We ran DD-r2SCAN on platinum in an interstitial position in beta-silicon nitride (net spin moment: 0 μB for charge 0, 1 μB for charge -1) (remark: one charge is never the lowest (negative U); such barriers missed their lab check, and real ones can be far lower) and found that its Marcus barrier height for electron trapping at the defect with charge 0 is 0.25 eV.
When tBuCOOH adsorbed on TiN(111), with a full layer of O in the places of the next N, and H on one O in three (coverage 1.08 per nm², intact) is calculated with rev-vdW-DF2 (remark: not checked against measurements; an idealized termination), the adsorption energy (negative if bound) is -1.03 eV.
When TiI4 adsorbed on Si-terminated TiSi(210) (axes b < c < a) is calculated with optB88-vdW//rev-vdW-DF2 (remark: the same calculation in rev-vdW-DF2 missed its lab check), the adsorption energy E_ads (negative = bound) is -3.03 eV and the formation energy, ΔE_form, using solid Ti, HI gas and H2 gas as references is -7.77 eV.
When an O atom (bonded to 1 In, 1 Ga and 1 Zn; 3.75 Å from the defect) at interstitial H (charge +1; as a hydroxyl; nearest metals Ga at 2.5 Å, Zn at 2.5 Å, Zn at 2.5 Å, Zn at 2.6 Å and Ga at 3.0 Å) in InGaZnO4 with an amorphous structure is calculated with r²SCAN (remark: not checked against measurements; a learned potential made the glass; without the cell's charged background, about 0.2 eV higher per unit of positive charge; with the core hole its sign may differ), the O 1s binding energy shift without final-state effects, relative to the O average in the defect-free film is -0.54 eV and the O 1s binding energy shift without final-state effects, relative to the same atom in the absence of the defect is 0.07 eV.
When imidazole adsorbed on Si(100)-(2×1), with one OH and one H on each dimer, and every OH on the same side of the row (0.85 intact molecules per nm²) is calculated with r2SCAN+rVV10, the shortest donor-H-to-acceptor distance in O-H···N hydrogen bonds from the surface is 1.68 angstrom and the largest change in C–N bond distance upon adsorption is -0.011 angstrom.
We ran HSE on a single H substituting for one O in amorphous In–Ga oxide of composition In:Ga = 1:2 (site neighbors: 1 × In and 2 × Ga, 5-site mean, Fermi level: CBM, references: ½O2, ½H2) (remark: a learned potential made the glass; not checked against measurements; some of its traps are shallow in r2SCAN, and may ionise in a larger cell) and found that its E^f (q = -1) is 4.64 eV.
When a C atom (in CH3; bonded to 3 H, and to Si of the surface) of reacted AlMe3 (split into C2H6Al (on F and O) and CH3 (on Si)) on amorphous SiO2 bearing 4.1 fluorine atoms per square nanometer (θ = 0.69 nm⁻²) is calculated with r2SCAN on r2SCAN+rVV10 geometries (remark: one small patch, and a learned potential made the glass; the surface is metastable, as it has a lower form; other products may be lower), the Bader charge on C in the ground state is -0.72 e, the q_Bader(C) with the core hole (hole charge included) is -1.42 e and the Bader electrons gained by the adsorbate upon core-hole creation (overestimates the charge transfer) is 0.21.
We ran rev-vdW-DF2 on r2SCAN+rVV10 geometries on one Ir atom on free-standing graphene with a divacancy whose 4 rim atoms are each terminated by one H (remark: the same calculation in r2SCAN+rVV10 missed its lab check) and found that its energy of the transition state for crossing the sheet, with the free atom as zero is -2.53 eV and its transition-state energy for passing through the sheet, relative to an adatom on the pristine sheet is -1.02 eV.
We ran r²SCAN on B solute atom at the Σ9 (221) symmetric tilt grain boundary about the [1-10] axis in body-centred cubic Mo (1 solute atom per 0.89 nm²) (remark: only its sign was checked against measurements) and found that its solute-induced change in the work of separation per solute atom in the Rice-Wang model, solute staying where cleavage leaves it (negative = embrittling) is 0.74 eV and its Δ(2γ_int), solute left at its as-cleaved site is 0.13 J/m^2.
When the solution-phase equilibrium NO3⁻ + [Sn(H2O)5]²⁺ ⇌ [Sn(NO3)(H2O)3]⁺ + 2 H2O (solvent: water) (ligand, in any protonation state: nitrate) is calculated with ωB97M-V/C-PCM//B3LYP-D4 with no outer waters (remark: the same calculation in ωB97M-V/SMD missed its lab check), the decadic logarithm of the complexation constant at 25 °C is 5.9.
We ran ωB97M(2) with measured sublimation enthalpies and rev-vdW-DF2's formation energy of the solid on the reaction RhH(PF3)4(g) + SiH4(g) → RhSi(s) + 4 PF3(g) + 5/2 H2(g) (remark: the same calculation in ωB97M-V missed its lab check) and found that its ΔH_rxn(298 K) is 0.33 eV.
We ran ωB97M-V//ωB97X-D3(BJ) on gaseous GeMe3I (name: iodotrimethylgermane) and found that its I(5p) character of the attached electron's orbital after anion fragmentation is 90 %, its Ge(4p) character of the attached electron's orbital after anion fragmentation is 6 % and its r_rms of the excess-electron orbital (fragmented anion) is 1.9 angstrom.